Calculated properties

hexagonal GaN, Zn-for-Ga substitution (Zn_Ga), charge 0, spin 1/2, about Cs symmetry, nucleus: Ga with 4 N at 1.92 to 1.96 Å, 3.28 Å from the atom with the most spin by HSE06 hybrid DFT (remark: the isotropic part lacks core polarization) -> A_iso(⁶⁹Ga) -17.9 MHz, b(⁶⁹Ga) (axial hf term, A∥ = a + 2b) 1.32 MHz